Computed values

Formula & Space group & System & Theory & Remark & Result \\
\hline
ZrZnPN & R-3m & - & r2SCAN shifted to the HSE06 gap & - & ordinary refractive index at 589 nm 3.72; index of refraction along c at a wavelength of 589 nm 3.99 \\
tetragonal IrY$_{2}$O$_{6}$ & P4$_{2}$/mnm & - & r²SCAN & - & E(VB) − E(VB−1) in the spin channel of the valence-band maximum 0.02 eV \\
monoclinic Ga$_{4}$Ni$_{2}$La$_{3}$ & C2/m & - & r²SCAN & metallic, and in good metals electrons carry most of the heat & bulk/shear modulus ratio 2.10; speed of sound (longitudinal) 4.06 km s⁻¹; transverse sound velocity 2.19 km s⁻¹; average elastic wave velocity v$_{m}$ 2.44 km s⁻¹; θ$_{D}$ 261 K; minimum lattice thermal conductivity κ$_{min}$ 0.61 W m⁻¹ K⁻¹ \\
orthorhombic NaUO$_{5}$C & Pmn2$_{1}$ & - & r2SCAN+U shifted to the HSE06 gap & - & refractive index at 589 nm for light polarized along a 1.68; refractive index for 589 nm light polarised parallel to the b-axis 1.64; index of refraction along c at a wavelength of 589 nm 1.77 \\
trigonal RuEuTeO$_{6}$ & P-31c & - & r²SCAN & - & orbital-resolved DOS at E$_{F}$ for Eu 5d (eV⁻¹ per Eu atom) 0.022; orbital-resolved DOS at E$_{F}$ for Eu 4f (eV⁻¹ per Eu atom) 2.92; orbital-resolved DOS at E$_{F}$ for Ru 4d (eV⁻¹ per Ru atom) 1.18; orbital-resolved DOS at E$_{F}$ for Te 5s (eV⁻¹ per Te atom) 0.017; orbital-resolved DOS at E$_{F}$ for Te 5p (eV⁻¹ per Te atom) 0.020; orbital-resolved DOS at E$_{F}$ for O 2p (eV⁻¹ per O atom) 0.078 \\
orthorhombic PdSi$_{2}$ & Cmce & - & r²SCAN & - & orbital-resolved DOS at E$_{F}$ for Pd 4d (eV⁻¹ per Pd atom) 0.22; orbital-resolved DOS at E$_{F}$ for Si 3p (eV⁻¹ per Si atom) 0.21 \\
CaTi(PO$_4$)$_2$ & C2/m, monoclinic & - & r²SCAN & - & energy above hull (E$_{hull}$) 9 meV per atom; crystal binding energy relative to isolated atoms 5.94 eV per atom; ρ 3.16 g/cc \\
tetragonal Mg$_{2}$YBa & P4/mmm & - & r²SCAN & - & calculated band gap E$_{g}$ 0.00 eV \\
CaLaMnCrO6 & Pc & - & r2SCAN+U shifted to the HSE06 gap & - & calculated offset of the absorption onset above the band gap 0.96 eV; direct-transition absorption onset at α = 10 × 10⁴ cm⁻¹ 3.79 eV; direct-transition absorption coefficient α(589 nm) 0.00 per μm; ideal solar conversion efficiency of a 0.5 micron thick PV cell without phonon-assisted absorption 1.0 % \\
monoclinic SnAu$_{2}$Sc$_{2}$Si & Pm & Sn-119 Moessbauer spectrometry & r²SCAN & - & site-averaged isomer shift δ$_{IS}$ (CaSnO$_{3}$ or SnO$_{2}$ reference) 1.64 mm/s \\
cubic BiPd$_{6}$Ca$_{12}$ & Im-3 & - & r²SCAN & - & optical absorption per unit volume of a small spherical particle in water between 400 and 700 nm 31 μm²/μm³; optical absorption per unit volume of a small spherical particle in water between 700 and 1350 nm 9.0 μm²/μm³ \\
orthorhombic AlS$_{2}$H & Cmc2$_{1}$ & - & r2SCAN+rVV10 & - & average volume of aluminum atoms by Bader partitioning 4.6 Å^3; average volume of hydrogen atoms by Bader partitioning 7.0 Å^3; average volume of sulfur atoms by Bader partitioning 28.2 Å^3 \\
rhombohedral Fe$_{2}$Sr$_{3}$O$_{8}$ & R-3m & - & r2SCAN+U & - & effective mass of electrons 2.10 m_0 \\
SmPdSi & Pnma & - & r²SCAN & - & DOS at the Fermi level 0.56 per eV per atom \\
monoclinic PaPb$_{2}$K$_{3}$Te$_{6}$ & C2/m & - & r2SCAN+rVV10 & - & energy above hull (E$_{hull}$) 0.0 meV per atom; crystal binding energy relative to isolated atoms 3.59 eV per atom; ρ 5.74 g/cc; formation enthalpy with spin-orbit coupling -0.991 eV per atom \\
orthorhombic CuRhCoTi & Pmmm & - & r²SCAN & - & imaginary dielectric function ε$_{2}$ (interband only) at 0.5 eV 25; imaginary dielectric function ε$_{2}$ (interband only) at 0.75 eV 21; imaginary dielectric function ε$_{2}$ (interband only) at 1 eV 25; imaginary dielectric function ε$_{2}$ (interband only) at 1.25 eV 34; imaginary dielectric function ε$_{2}$ (interband only) at 1.5 eV 42; imaginary dielectric function ε$_{2}$ (interband only) at 2 eV 49 \\